Calculated properties

Q: What does optB88-vdW give for RbPtO6Cl (P312) (+1% uniaxial strain along [0001], other dimensions held)?
A: The energy relative to the unstrained cell is 0.309 meV/atom and the uniaxial stress, positive in tension is 0.652 GPa.

Q: What does PBEsol give for Rb2LiAlF6 (P-3m1) (-1% biaxial strain in the (11-20) plane)?
A: The energy relative to the unstrained cell is 0.616 meV/atom and the mean in-plane stress, positive in tension is -0.685 GPa.

Q: What does MACE-MPA-0 (machine-learned potential) give for wurtz-stannite MgCu2SiSe4 (-2.4% [010] uniaxial strain)?
A: The energy relative to the unstrained cell is 2.187 meV/atom and the uniaxial stress, positive in tension is -1.272 GPa.

Q: What does HISS+SOC give for In3BN2P2 (P-4m2) (+0.75% biaxial strain in the (001) plane)?
A: The energy relative to the unstrained cell is 1.051 meV/atom and the mean in-plane stress, positive in tension is 1.379 GPa.

Q: What does AM05 give for NbP2 (C2/m, monoclinic) (+0.5% biaxial strain parallel to (001))?
A: The energy relative to the unstrained cell is 0.680 meV/atom and the mean in-plane stress, positive in tension is 1.611 GPa.

Task: estimate the rMS-RPBEl result for α-B (R-3m) (+1.5% uniaxial strain along [11-20]).
Answer: energy relative to the unstrained cell 2.028 meV/atom and uniaxial stress, positive in tension 5.941 GPa

Task: estimate the LDA result for Pb2SnSTe2 (P3m1, trigonal) (+0.8% biaxial strain parallel to (0001)).
Answer: energy relative to the unstrained cell 0.782 meV/atom and mean in-plane stress, positive in tension 0.568 GPa

Q: What does r²SCAN give for Ba2SrH3O3Br3 (R3) (+1% uniaxial strain along [11-20])?
A: The energy relative to the unstrained cell is 0.244 meV/atom and the uniaxial stress, positive in tension is 0.374 GPa.

Q: What does HSE06 give for ordered Sn0.375Si0.125Ge0.5 (Amm2, orthorhombic) (+1% biaxial strain parallel to (100))?
A: The energy relative to the unstrained cell is 2.213 meV/atom and the mean in-plane stress, positive in tension is 1.251 GPa.

Q: What does LDA give for CaSn2Se3 (Immm, orthorhombic) ([001], [010] shear strain component = +2.25%)?
A: The energy relative to the unstrained cell is 0.787 meV/atom and the shear stress is 0.436 GPa.

Task: estimate the LDA result for WMo2Cr (F-43m, cubic) (-2.25% biaxial strain parallel to (001)).
Answer: energy relative to the unstrained cell 27.39 meV/atom and mean in-plane stress, positive in tension -14.22 GPa

Task: estimate the r²SCAN result for ordered Sc0.25In0.25Al0.5N (P2/m, monoclinic) (-1% biaxial strain parallel to (001)).
Answer: energy relative to the unstrained cell 3.806 meV/atom and mean in-plane stress, positive in tension -5.801 GPa

Task: estimate the r²SCAN+SOC result for Rb3TlCl4 (I4/mmm, tetragonal) (+1.5% biaxial strain parallel to (100)).
Answer: energy relative to the unstrained cell 2.166 meV/atom and mean in-plane stress, positive in tension 0.627 GPa

Task: estimate the r²SCAN result for In7As2Sb5 (R3m, rhombohedral) (ε = +1.5% along [11-20], all other strain components zero).
Answer: energy relative to the unstrained cell 1.810 meV/atom and uniaxial stress, positive in tension 1.166 GPa

Q: What does HSE06 give for Mg2NiN2 (C2/m, monoclinic) (-1.5% biaxial strain parallel to (001))?
A: The energy relative to the unstrained cell is 4.379 meV/atom and the mean in-plane stress, positive in tension is -3.904 GPa.

Q: What does PET-OMat-S (machine-learned potential) give for ordered Cd0.75Hg0.25Te (R3m, rhombohedral) (+2.25% [1-100] uniaxial strain)?
A: The energy relative to the unstrained cell is 2.126 meV/atom and the uniaxial stress, positive in tension is 0.855 GPa.